Rh₂Pt (space group P3̄m1), Ag_Pt, 1 in 9 by r²SCAN -> mean density of states in a window of roughly ±0.4 eV centred on E_F 1.466 states/eV per atom